First-principles data

At the GGA-PBEsol level, K2CoTiO4 in Pmm2 (at 4 GPa) (remark: doubtful) shows a density of states within about 0.2 eV of the Fermi level of 0.176 states/eV per atom, a spin polarisation near the Fermi level of -3.58 % and a largest spin moment on one atom of 0.261 μB.
According to GGA-PBEsol, Ag2CuSn in P3m1 has a mean Fermi velocity of 9.444 10⁵ m/s.
At the GGA-PBEsol level, trigonal Ge3 Si1 in P3m1, No. 156 shows a lowest optical phonon at the zone centre (negative if imaginary) of 49.37 cm⁻¹.
At the r²SCAN level, tetragonal Ca1 Hf2 O7 Sr2 in I4mm, No. 107 (remark: doubtful: it includes the strain energy of another functional's geometry) shows an energy of formation of -3.58 eV/atom.